First-principles data

r2SCAN meta-GGA run on LaIr2SnGe (space group P4/nmm) finished: absorption cross section per unit volume of a small sphere in water from 400 to 700 nm = 18 μm²/μm³, absorption cross section per unit volume of a small sphere in water from 700 to 1350 nm = 6.1 μm²/μm³
r2SCAN meta-GGA run on Y3Al2Ge4 (space group C2/m) finished: absorption cross section per unit volume of a small sphere in water from 400 to 700 nm = 11 μm²/μm³, absorption cross section per unit volume of a small sphere in water from 700 to 1350 nm = 4.5 μm²/μm³